First-principles data

We ran a mean-field microkinetic model on rev-vdW-DF2 (worse than guessing on published processes) on thermal atomic layer deposition of Ru on Ru(0001) using [RuCl2(CO)3]2 and (CH3)2NNH2 (doses: 10 Pa for 2 s then 100 Pa for 10 s, with 5 s purges) (remark: this model missed its lab check; the model has no sink for the precursor's carbon, so any that stays limits growth; by-products leave only because the model's crowding weakens their binding; unlimited, CVD-like growth from an endless supply of gas; not yet steady) and found that its net number of Ru atoms deposited per unit area per cycle at 300 °C is 0.38 atoms/nm².